{"formula": "ordered Cd0.5Zn0.5SnAs2", "sg": "I-4, #82", "case": "at 1.5 GPa", "xc": "MACE-MPA-0 (machine-learned potential)", "volume [Å3/atom]": 27}
{"formula": "Ba3Lu2O7", "sg": "I4/mmm", "xc": "MACE-MPA-0 (machine-learned potential)", "remark": "without LO-TO splitting", "maximum zone-center phonon frequency (no LO-TO splitting) [cm^-1]": 526}
{"formula": "Ba2IrNZn", "sg": "P4/mmm, #123", "xc": "HSE06", "remark": "without LO-TO splitting", "maximum zone-center phonon frequency (no LO-TO splitting) [cm^-1]": 794}
{"formula": "AsHMg2", "sg": "R-3m, #166", "xc": "PBEsol", "remark": "doubtful: the cell is unstable against strain in DFT", "C11 [GPa]": 82.82, "C12 [GPa]": 62.55, "C13 [GPa]": 53.92, "C33 [GPa]": 65.64, "C44 [GPa]": 61.95}
{"formula": "Ir4CuAl3", "sg": "P4/mmm", "xc": "PBEsol", "calculated band gap [eV]": 0.0}
{"formula": "NaO6Pb2Ru", "sg": "R3, #146", "xc": "PBEsol+SOC", "mean density of states in a window of roughly ±0.2 eV centred on EF [states/eV per atom]": 0.341, "maximum spin magnetic moment on a single atom [μ_B]": 0.948, "max. abs. orbital moment on a single atom [μ_B]": 0.026}
{"formula": "Cd3S2Te", "sg": "Imm2, #44", "xc": "DD-r²SCANH", "calculated band gap [eV]": 1.6}
{"formula": "ordered Ba0.5Sr0.5Si4O9", "sg": "P312, #149", "xc": "r²SCAN+D3(BJ)-ATM", "conduction-band effective mass [m_0]": 0.56}